Computed values

crystal & space group & system & method & remark & result \\
\hline
trigonal BaSi2 & P-3m1 & -1.5% biaxial strain in the (11-20) plane & MS1 & - & DOS near E$_F$ (about ±0.2 eV) 0.235 states/eV per atom; Fermi-surface average of v$_F$ 5.632 10⁵ m/s; strain energy E$_s$ 4.597 meV/atom; average in-plane stress (σ$_{xx}$ + σ$_{yy}$)/2 (tensile > 0) -1.818 GPa \\
intermetallic TaPd & No. 129 & - & SCAN & - & V/N 16.1 Å³/atom \\
MnN2Se2 & P-3m1 & +3% biaxial strain in the (0001) plane & rev-vdW-DF2 & - & V/N 21.5 Å³/atom \\
manganese silicide (Mn$_3$Si$_2$) & No. 166 & - & DFT-PBEsol & - & softest optical mode frequency at q = 0 (negative if unstable) 150.2 cm⁻¹ \\
yttrium scandium nitride (YScN$_2$) & No. 166 & - & DFT-r2SCAN & - & softest optical mode frequency at q = 0 (negative if unstable) 168.2 cm⁻¹ \\
Hf$_4$AlC$_2$Se & No. 187 & (0001) in-plane biaxial strain of -0.75% & SG4 & - & DOS near E$_F$ (about ±0.2 eV) 0.201 states/eV per atom; strain energy E$_s$ 1.929 meV/atom; average in-plane stress (σ$_{xx}$ + σ$_{yy}$)/2 (tensile > 0) -2.543 GPa \\
C$_6$H$_{14}$F$_2$N$_2$O$_{10}$Sn$_2$ & No. 2 & 1 GPa & rev-vdW-DF2 & doubtful & electron band mass 3.07 m0 \\
TaTiPt2 & P4/mmm & - & PET-OMat-S (machine-learned potential) & - & single-crystal elastic constant C11 337.6 GPa; single-crystal elastic constant C12 125.2 GPa; single-crystal elastic constant C13 112.9 GPa; single-crystal elastic constant C33 458.0 GPa; single-crystal elastic constant C44 51.96 GPa \\
ordered ZrSe$_{0.75}$S$_{0.25}$ & No. 5 & - & DFT-r2SCAN & - & incompressibility 131 GPa \\
calcium indium copper sulfide (CaInCuS$_3$) & No. 63 & - & DFT-PBEsol & - & V/N 19.1 Å³/atom \\
strontium lanthanum silver silicide (SrLaAg$_2$Si$_2$) & No. 51 & - & SevenNet-l3i5 (machine-learned potential) & doubtful: it relaxed to a cell whose proportions differ from the given one's by over 8% & incompressibility 63 GPa \\
HgGeSe & No. 31 & under biaxial strain of +3.6% in the (001) plane, other dimensions fixed & DFT (LDA) & doubtful & strain energy E$_s$ 14.57 meV/atom \\
intermetallic LuPt$_2$Al$_2$ & No. 129 & under uniaxial strain of +2% in the [110] direction & SG4 & - & V/N 17.7 Å³/atom \\
intermetallic Zr$_{10}$MnW & No. 2 & - & PET-OMat-S (machine-learned potential) & - & softest optical mode frequency at q = 0 (negative if unstable) 52.35 cm⁻¹ \\
Ca$_4$As$_2$HBr & No. 166 & - & DFT-PBEsol & - & softest optical mode frequency at q = 0 (negative if unstable) 57.29 cm⁻¹ \\
Ti5Cu6Al & Immm & - & DFT-HSE06 & - & magnetic moment 0.43 μB per atom \\
silver copper aluminum selenide (Ag$_2$CuAlSe$_4$) & No. 82 & - & PET-MAD-S 1.6 (machine-learned potential) & - & ΔE$_f$ -0.39 eV/atom \\
sodium gold cobalt oxide (Na$_2$AuCoO$_4$) & No. 6 & - & MS1 & - & magnetic moment 0.00 μB per atom \\
C6H16I2N2Pd & C2/c & at 1 GPa & r²SCAN-L & - & electron band mass 1.13 m0 \\
SrLaAsSe & C2 & - & DFT-r2SCAN & - & ΔE$_f$ -2.05 eV/atom \\
MgZnPbMnO$_6$ & No. 146 & - & r²SCAN+rVV10 & doubtful & direction-averaged hole mass m$_h$ (harmonic mean) 2.273 m0 \\
rubidium dichloroiodate (RbICl$_2$) & No. 194 & - & HSE12 & - & calculated bandgap energy 3.87 eV \\
zinc blende niobium mononitride & - & 1.5 GPa & DFT-HSE06 & doubtful: it includes the strain energy of another functional's geometry & enthalpy relative to the P63/mmc phase 316.1 meV/atom \\
ordered Ga$_2$S$_{0.5}$Te$_{2.5}$ & No. 12 & - & HISS & - & calculated bandgap energy 0.00 eV \\
intermetallic Ti$_2$Cu$_3$Al & No. 65 & - & DFT-r2SCAN & - & V/N 13.9 Å³/atom \\
Fe10CoPt & P-1 & - & DFT (LDA) & - & DOS near E$_F$ (about ±0.4 eV) 0.775 states/eV per atom; spin polarization near the Fermi level -16.61 %; largest atomic spin magnetic moment 2.647 μ_B \\
MoRu4Co3 & Cmm2 & at 1.5 GPa & DFT-r2SCAN & - & magnetic moment 0.44 μB per atom \\
NaB6C & Amm2 & +2% biaxial strain in the (001) plane & DFT-HSE06 & - & calculated bandgap energy 2.32 eV \\
MnP-type molybdenum monoarsenide & No. 62 & - & DFT-PBEsol & - & DOS near E$_F$ (about ±0.2 eV) 0.589 states/eV per atom \\
intermetallic ZrRh$_6$Au$_2$ & No. 71 & - & SOGGA & - & ΔE$_f$ -0.19 eV/atom \\
ordered HgSe$_{0.8}$Te$_{0.2}$ & No. 160 & - & DFT-PBEsol & - & ΔE$_f$ -0.18 eV/atom \\
Li2CaPbCl6 & R3 & -1.5% uniaxial strain along [0001] & DFT-HSE06 & - & lattice parameter a 6.839 Å; cell parameter along the c axis 18.05 Å; D$_{calc}$ 3.228 g/cm³; mean nearest-neighbour (NN) spacing 2.560 Å; minimum first-shell distance around Cl 2.458 Å; longest Cl bond length in the first coordination shell 2.903 Å \\